First-principles data

compound  theory  remark  activation barrier with respect to the separately adsorbed reactants [eV]
elementary step AlI3* + NiCl2* → AlClI3* + NiCl* on Al-terminated Ni2Al3(10-11)  RPBE//rev-vdW-DF2  further bonds break past the saddle  1.47